Computed values

- TaNi₂Zn (#123): r2SCAN Ni–Zn nearest-neighbor distance 2.49 Å, Ta–Ni nearest-neighbor distance 2.67 Å